First-principles data

formula; symmetry; system; functional; remark; result
Al2GeTe; I-42d; -; HSE; -; calculated band-gap energy 1.6 eV
Mg₂CdTeSe₂; Cmc2₁, orthorhombic; -; AMSET without the carriers' screening of phonons (r2SCAN's bands fitted to HSE06's, with spin-orbit coupling); -; "hole mobility at 900 K (AMSET) 1 cm²/(V s); AMSET-calculated p-type power factor maximized over carrier concentration at 900 K 3.5 μW/(cm K²); AMSET thermopower at 900 K for 10¹⁹ cm⁻³ hole doping 527 μV/K; peak p-type ZT at 900 K with an assumed lattice thermal conductivity 0.28; AMSET-calculated p-type mobility at 900 K along the axis with the second-highest mobility 1 cm²/(V s); inverse hole lifetime due to polar phonons in the impurity-free crystal at 900 K 460.7 per ps"
Pr4Mg5Ge6; Cmc21; (011) surface; r²SCAN; -; γ_surf 1.0 J/m2
AgCuZnGeTe₄; I-4, tetragonal; -; HSE; -; enthalpy of formation -0.3 eV/atom
GaSi₂As; I-42d, tetragonal; -; r2SCAN+rVV10; -; "volumetric mass density 3.91 g/cm3; E_hull (compound itself excluded from the hull) 223 meV/atom; cohesive energy 3.93 eV/atom"
CaCu₉Cd₂; P4/mbm, tetragonal; -; r2SCAN, from the optical spectrum; -; Drude plasma energy ħω_p 5.67 eV
Y₂V₃O₉; P2₁, monoclinic; -; r2SCAN+U; -; "volumetric mass density 4.94 g/cm3; E_hull (compound itself excluded from the hull) 108 meV/atom"
YFe₂Al₁₀; Cmcm, orthorhombic; -; r²SCAN; -; enthalpy of formation -0.3 eV/atom
wurtz-stannite Ag₂CdSiS₄; -; -; derived from AMSET without the carriers' screening of phonons (r2SCAN's bands fitted to HSE06's, with spin-orbit coupling), and from the phonons' Boltzmann equation (r2SCAN); -; figure of merit zT at 600 K and optimal electron doping, with κl scaled from its 300 K value 0.411
Mg3CdSe4; P-43m; -; r2SCAN+rVV10; -; "κ_lat along the a axis at room temperature from the phonon Boltzmann equation in r2SCAN 8.56 W/(m K); κ_lat,b (300 K, BTE, r2SCAN) 8.56 W/(m K); κph ∥ c (300 K, BTE, r2SCAN) 8.56 W/(m K); phonon MFP at 50% of cumulative κL at room temperature from the Boltzmann transport equation with r2SCAN 93.1 nm; Tr(κL)/3 of the isotopically pure material at room temperature (BTE, r2SCAN functional) 8.93 W/(m K); four-phonon contribution to the total scattering rate of heat-carrying phonons at room temperature (BTE, r2SCAN) 16.6 %"
La4BiSe3; Pmmm; -; r²SCAN; -; volume 31 Å^3/atom
Na₃Sn₄S₈; C2/m, monoclinic; -; r2SCAN+rVV10; -; "volumetric mass density 3.89 g/cm3; E_hull (compound itself excluded from the hull) 76 meV/atom; cohesive energy 3.56 eV/atom; DOS at EF 0.50 per eV per atom"
benitoite-type BaSi₄O₉; -; -; r2SCAN+rVV10; -; volume 12 Å^3/atom
Sr₂Hf₃O₈; C2/m, monoclinic; -; Meep, on r2SCAN with the gap of HSE06; -; metalens zone efficiency at 365 nm 57 %
AgMg₂InSe₄; Cm, monoclinic; -; DD-r2SCANH with spin-orbit coupling; -; calculated band-gap energy 1.6 eV
Sr₂Ag₅Al₅; Pmmm, orthorhombic; -; r²SCAN; -; "shear modulus 44 GPa; Young's modulus 109 GPa"
double perovskite Ca₂NiWO₆; -; -; HSE06, on the structure from r2SCAN+U; -; ε∞ (HSE06) 4.40
calcium tetraboride (CaB₄); Pnma, orthorhombic; -; r²SCAN; -; net magnetization 0.0 μB per atom
lakargiite (calcium zirconate); -; -; r²SCAN; -; high-frequency dielectric constant ε∞ (r2SCAN) 4.26
Sc5GeTe5; C2/m; (010) surface; r2SCAN+rVV10; -; γ_surf 0.5 J/m2
chalcopyrite CuBSe₂; -; -; Boltzmann equation in r2SCAN; -; "ratio of coherence conductivity κc to total lattice thermal conductivity κL at room temperature (BTE with the r2SCAN functional) 2.64 %; max-to-min anisotropy ratio of the phonon thermal conductivity at room temperature from r²SCAN BTE calculations 1.15; minimum over directions of the lattice thermal conductivity κl at room temperature from r2SCAN Boltzmann transport 6.92 W/(m K); r2SCAN Boltzmann-equation mean phonon linewidth relative to frequency at room temperature 1.38 %; directionally averaged lattice contribution to the thermal conductivity at room temperature (DFT, r2SCAN) 7.27 W/(m K)"
Cu₂C₆N₅H₄Br; Cc, monoclinic; (111) surface plane; r2SCAN+rVV10; perhaps lowered by a distortion; γ_surf 0.4 J/m2
Sc₂RhIn; P4/mmm, tetragonal; -; r²SCAN; -; bulk elastic modulus 94 GPa
SrCa₂O₃; P-3m1, trigonal; -; r2SCAN0; -; enthalpy of formation -3.1 eV/atom
Eu2Ni2SiC; Immm; -; r²SCAN; -; "TDDFT absorption depth at 30.4 nm 21.3 nm; TDDFT absorption depth at 58.4 nm 14.1 nm; reflectivity at 30.4 nm (TDDFT) 0.97 %; reflectivity at 58.4 nm (TDDFT) 2.73 %"
V2Cu; P21/m; -; OFR2; -; net magnetization 0.0 μB per atom
Cu₂ZnSiSe₂S₂; C2, monoclinic; -; derived from AMSET without the carriers' screening of phonons (r2SCAN's bands fitted to HSE06's, with spin-orbit coupling), and from the phonons' Boltzmann equation (r2SCAN); -; figure of merit zT at 600 K and optimal electron doping, with κl scaled from its 300 K value 0.122
Y₂In; P6₃/mmc, hexagonal; (10-10) surface plane; r2SCAN+rVV10; -; γ_surf 1.3 J/m2
TlFeMo₂O₈; Pnma, orthorhombic; -; r2SCAN+U; -; net magnetization 0.0 μB per atom
Ac₅GeTe₄; I4/m, tetragonal; wavelength: 555, thickness: 200; PBEsol, for the best-conducting or the mean polarisation; above a zero of ε1 at 1.22 eV that is too damped to count; first plasmon energy Ep (best-conducting or mean polarisation) 10.90 eV
Ni₂SbTe; P-6m2, hexagonal; -; r²SCAN; -; "volumetric mass density 8.60 g/cm3; E_hull (compound itself excluded from the hull) 42 meV/atom; cohesive energy 3.73 eV/atom; DOS at EF 0.59 per eV per atom"
LaIr₂As₂; P4/nmm, tetragonal; -; r²SCAN; -; "shear modulus 66 GPa; Young's modulus 174 GPa"